Ag₂ZnGeSeS₃ (#8) | B3LYP (remark: doubtful: it includes the strain energy of another functional's geometry) | energy of mixing ΔE_mix (reference states: Ag₂ZnGeS₄ and Ag₂ZnGeSe₄, both in space group I4̄2m) 4.419 meV atom⁻¹